Calculated properties

| crystal | case | method | minimum Ti-Ru internuclear distance [Å] | Bader charge on the titanium solute [e] | change in grain boundary normal expansion with respect to the clean boundary [Å] |
|---|---|---|---|---|---|
| Ti at the (11$\bar{2}$1)[1$\bar{1}$00] symmetric tilt boundary in hexagonal close-packed Ru | replacing Ru, 1.19 solute atoms per nm² | r2SCAN | 2.54 | 1.45 | 0.00 |